First-principles data

GaIn5P6(100) (space group C2), 6.2 Å thick layer by HISS → ionization energy 5.83 eV
HfFe2Ni3 (space group Imm2) by PBEsol+SOC → magnetic moment per atom 0.91 μB/atom
Ag2Sc2Se3Sr2Te3 (space group Amm2) by PET-OMat-S+D3(BJ) (machine-learned potential) → E_form -1.25 eV/atom
Mo3NbV (space group Cmcm) by BEEF-vdW (remark: doubtful: it includes the strain energy of another functional's geometry) → E_form -0.10 eV/atom
BiO4P(100) (space group Cmcm), 7.0 Å thick layer by r2SCAN+D3(BJ)-ATM → specific surface energy 0.57 J m-2
CaZn2 (space group P63/mmc) by HSE06 → electronic density of states near the Fermi level (within about 0.4 eV) 0.385 states/eV per atom
Rh4PtAl5 (space group P4/mmm), neutral Rh vacancy (site 1 of 2), 40-atom cell by r2SCAN → avg. 1NN radial relaxation around the defect (+ outward, − inward) -0.076 Å, largest displacement magnitude among host-lattice atoms 0.123 Å
AlMo(100) (space group P4/nmm), 6.4 Å thick layer by PET-OMAD-S (machine-learned potential) → specific surface energy 2.69 J m-2
MnO4Ti (space group P21/c), neutral antisite titanium on the manganese sublattice (TiMn), 36-atom host supercell by BEEF-vdW → net magnetic moment of the simulation cell (spin only) 3 μB, largest on-site spin moment 2.626 μB
LiSr4Ta2NbO12 (space group I4/mmm) by vdW-DF-C09 (remark: doubtful: it includes the strain energy of another functional's geometry) → enthalpy of mixing ΔH_mix from the Im-3m end members LiSr4Ta3O12 and LiSr4Nb3O12 -0.154 meV per atom
MnGaSn, (001) film, about 12 Å thick, with Zn for the outermost Sn by HISS (remark: doubtful) → spin polarisation of the electronic states near the Fermi level 2.04 %
Ni3Pt2 (space group I4/mmm), copper atom occupying a platinum lattice site (CuPt), substituted fraction x = 1/10 by PET-OMat-S (machine-learned potential) → substitutional energy -0.10 eV
YNi4GaAl2 (space group R-3m) by r2SCAN (remark: doubtful: the average over energy may be far from the value at the Fermi level itself, and can even change the other way) → electronic density of states near the Fermi level (within about 0.4 eV) 0.466 states/eV per atom
BaSn2Sr5Te8 (space group Amm2) by r2SCAN → E_form -1.58 eV/atom
F6LiTc (space group Fm-3m), neutral interstitial hydrogen atom (H_i), pure-element reservoirs, 32-atom supercell by PBEsol (remark: doubtful: a missing or small moment may come from starting with too little spin, or none) → defect formation enthalpy ΔHf 2.82 eV
Al2Co2Cu3(11-20) (space group R3m), 3.9 Å thick layer by PBEsol → specific surface energy 1.79 J m-2
MgRu2V (space group P4/mmm) by HISS → electronic density of states near the Fermi level (within about 0.2 eV) 0.413 states/eV per atom, mean magnitude of the group velocity on the Fermi surface 5.537 10⁵ m/s
HfN6Ta3Zr2 (space group P3m1), sodium atom occupying a tantalum lattice site (NaTa) (site 1 of 3), substituted fraction x = 1/12 by r2SCAN (remark: doubtful) → substitutional energy 2.08 eV
SrTiF6, (110) film, about 9 Å thick (on the ordered crystal's own axes) by PBEsol → a-axis length 6.041 Å, cell parameter along the b axis 8.543 Å, mean NN distance 1.927 Å, thickness d from the bottommost to the topmost atom 8.574 Å
KScSe2(11-20) (space group R-3m), 7.9 Å thick layer by r2SCAN+rVV10 → electron affinity 2.72 eV
pyrite N2Pt(001), 12.0 Å thick layer by revTPSS → WF 4.85 eV
PbSbO2I (space group Cmcm), (100) surface, 8.6 Å film by HISS → electron affinity 4.18 eV
SiSn(010) (space group Pnnm), d_slab = 12.7 Å, hydrogen termination by HSE06 → theoretical minimum direct band gap 1.423 eV, E_surf with the bulk solid and H2 molecules as reference states 0.260 J m-2
Mg4O5V (space group I4/m) by r2SCAN (remark: not the ground state; doubtful) → directional harmonic mean hole mass ⟨1/mh*⟩⁻¹ 2.736 mₑ
Co2Si (space group Pnma), gold atom occupying a silicon lattice site (AuSi), substituted fraction x = 1/8 by r2SCAN → substitutional energy 3.29 eV
Cs3FO4Te (space group P-43m), neutral native fluorine interstitial (F_i), pure-element reservoirs, 36-atom supercell by PBEsol → defect formation enthalpy ΔHf -1.24 eV
BeHg2Te5Zn2 (space group P1) by HSE06 → enthalpy of mixing ΔH_mix from the I-4 end members BeZn4Te5 and BeHg4Te5 4.034 meV per atom
wadsleyite (Mg2O4Si), zinc atom occupying a silicon lattice site (ZnSi), substituted fraction x = 1/4 by BLYP → net magnetic moment of the simulation cell (spin only) 2 μB, largest on-site spin moment 0.464 μB
Ag2ZnAlTe4 (space group I-4), Sn substituting for Al, 1 in 4 by WC → electronic density of states near the Fermi level (within about 0.4 eV) 0.467 states/eV per atom
Zr3Fe2Rh (space group P4/mmm) by r2SCAN → a-axis length 3.219 Å, lattice parameter c 9.736 Å, density ρ 8.036 g/cc, mean NN distance 2.765 Å, smallest interatomic separation 2.734 Å
ReSeTe, arsenic atom occupying a selenium lattice site (AsSe) (site 1 of 2) in a sheet, substituted fraction x = 1/12 by PBEsol (remark: doubtful) → WF 4.84 eV
As3GePd4Sr2 (space group C222), lanthanum atom occupying a strontium lattice site (LaSr), substituted fraction x = 1/6 by HSE12 → electronic density of states near the Fermi level (within about 0.4 eV) 0.373 states/eV per atom